rhombohedral FeMoV3Ti3 in R3, #146, periodic 1/1 multilayer | LAK | DOS within ~0.4 eV of EF 1.052 states/eV per atom